[DFT-LDA] rutile TiO2 supercell (8 formula units) with 1 Al and 1 Ta substituting for Ti atoms, lowest-energy configuration found, (110) film under 0% biaxial strain, space group Cm, ideal rutile axes with a ≤ b, single domain at 0 K and constant strain (remark: the same calculation in r2SCAN+rVV10 missed its lab check; for one orientation of the dopants; the cell is polar, so this may be a frozen ferroelectric's response; undoped rutile TiO2 comes out much too soft): mean static dielectric constant ε_0 = 105, out-of-plane static κ = 142, a-axis static dielectric constant = 112, static dielectric constant along b = 112, static k value in the c direction = 92.6
[r2SCAN+rVV10] HfO2, tetragonal, S.G. P42/nmc, 12.5% of cation sites occupied by Ce, fully relaxed Hf28Ce4O64 supercell, one special quasi-random structure (remark: this method missed its lab check; the tetragonal cell is distorted, and is tetragonal only on average): orientationally averaged static dielectric constant, clamped cell = 26.3, smallest principal component of the clamped static dielectric tensor = 23.7, intermediate principal component of the static permittivity tensor (clamped) = 27.6, largest principal static ε_r at constant strain = 27.7
[r2SCAN+rVV10] polar orthorhombic (Pca21) ZrO2 with Sr on 3.12% of the cation sites and compensating vacancies on 1.56% of the O sites, (111) film, in-plane biaxial strain 0%, a single quasi-random Zr31SrO63 configuration (remark: not checked against measurements): orientationally averaged static dielectric constant, clamped cell = 25.2, out-of-plane static relative permittivity of the film, strain-clamped = 25.6, ε_∞ (mean) = 4.99, ε_aa(0) at fixed strain, a being the long axis = 21.6, constant-strain static dielectric constant, b-axis component = 26.3, ε_c at fixed strain (static, polar axis) = 27.6
[r2SCAN meta-GGA] polar orthorhombic (Pca21) ZrO2 with La on 6.25% of the cation sites and compensating vacancies on 1.56% of the O sites, with the dopants filling adjacent cation planes in turn, normal to the polar phase's c axis, stress-free, Zr30La2O63 cell: orientationally averaged static dielectric constant, clamped cell = 27.4, ε_aa(0) at fixed strain, a being the long axis = 23.5, constant-strain static dielectric constant, b-axis component = 28.6, ε_c at fixed strain (static, polar axis) = 30.2
[r2SCAN meta-GGA] t-Hf0.5Zr0.5O2 (space group P42/nmc) co-doped with 12.5% Y and 6.25% Ce on cation sites plus 3.12% compensating V_O per O site, fully relaxed Hf13Zr13Y4Ce2O62 supercell, one special quasi-random structure (remark: the same calculation in r2SCAN+rVV10 missed its lab check; the tetragonal cell is distorted, and is tetragonal only on average; nearer to cubic than to tetragonal): orientationally averaged static dielectric constant, clamped cell = 28.7, smallest principal component of the clamped static dielectric tensor = 27.1, intermediate principal component of the static permittivity tensor (clamped) = 28.2, largest principal static ε_r at constant strain = 30.6
[r2SCAN+rVV10 with PBEsol's Born charges and ε∞] anatase TiO2 co-doped with 1 Lu and 1 Ta on Ti sites per 8 formula units, most stable configuration found, cell and ions fully relaxed, P2 symmetry, ideal anatase axes (a ≤ b), single-domain response at fixed strain, T = 0 K (remark: this method missed its lab check; functionals disagree over twofold along one direction; functionals disagree on whether it's polar; the cell is polar, so this may be a frozen ferroelectric's response; its symmetry isn't settled): mean static dielectric constant ε_0 = 52.1, a-axis static dielectric constant = 66.0, static dielectric constant along b = 66.0, static k value in the c direction = 24.1
[r2SCAN meta-GGA] O-deficient, Pr-doped monoclinic HfO2 (P21/c), 6.25% of cation sites holding Pr and 1.56% of O sites empty for charge neutrality, fully relaxed Hf30Pr2O63 supercell, one special quasi-random structure: orientationally averaged static dielectric constant, clamped cell = 18.3, smallest principal component of the clamped static dielectric tensor = 15.3, intermediate principal component of the static permittivity tensor (clamped) = 19.0, largest principal static ε_r at constant strain = 20.4
[DFT (PBEsol)] polar orthorhombic (Pca21) HfO2 with Ti on 6.25% of the cation sites, (111) film, in-plane biaxial strain -1%, a single quasi-random Hf30Ti2O64 configuration (remark: not checked against measurements): orientationally averaged static dielectric constant, clamped cell = 23.3, out-of-plane static relative permittivity of the film, strain-clamped = 24.3, ε_∞ (mean) = 5.30, ε_aa(0) at fixed strain, a being the long axis = 21.0, constant-strain static dielectric constant, b-axis component = 25.9, ε_c at fixed strain (static, polar axis) = 23.1
[DFT (PBEsol)] SrTiO3 in the perovskite structure with 4 La and 4 Al substituting for Sr and Ti, respectively, per 8 f.u., one quasi-random cell, stress-free, space group Cc, pseudocubic axes a ≤ b ≤ c, single domain at 0 K and fixed strain (remark: the same calculation in r2SCAN+rVV10 missed its lab check; omits the quantum motion that keeps real SrTiO3 non-polar): mean static dielectric constant ε_0 = 47.5, a-axis static dielectric constant = 47.6, static dielectric constant along b = 47.5, static k value in the c direction = 47.5
[DFT (PBEsol)] monoclinic P21/c HfO2 co-doped with Sc (3.12%) and Ta (3.12%) on the cation sublattice, fully relaxed Hf30ScTaO64 supercell, one special quasi-random structure: orientationally averaged static dielectric constant, clamped cell = 18.5, smallest principal component of the clamped static dielectric tensor = 15.1, intermediate principal component of the static permittivity tensor (clamped) = 19.1, largest principal static ε_r at constant strain = 21.2
[DFT-LDA] P21/c monoclinic HfO2 with cation-site V (3.12%) and anion-site N (1.56%), fully relaxed Hf31VO63N supercell, one special quasi-random structure: orientationally averaged static dielectric constant, clamped cell = 18.1, smallest principal component of the clamped static dielectric tensor = 14.9, intermediate principal component of the static permittivity tensor (clamped) = 19.3, largest principal static ε_r at constant strain = 20.2
[DFT-LDA] P42/nmc tetragonal HfO2, Y on 6.25% of cation sites, compensating O vacancies on 1.56% of O sites, -2% biaxial strain relative to the polar phase's (111) plane, lowest-energy orientation for this phase, one Hf30Y2O63 SQS cell (remark: the same calculation in r2SCAN+rVV10 missed its lab check; the tetragonal cell is distorted, and is tetragonal only on average): orientationally averaged static dielectric constant, clamped cell = 36.1, static κ normal to the film at fixed strain, fourfold axis about 55° off the film normal = 42.3, smallest principal component of the clamped static dielectric tensor = 20.3, intermediate principal component of the static permittivity tensor (clamped) = 34.9, largest principal static ε_r at constant strain = 53.1